Within PBEsol, NiWSb2 (space group P6_3/mmc) is found to have a softest optical mode frequency at q = 0 (negative if unstable) of 76.36 cm^-1.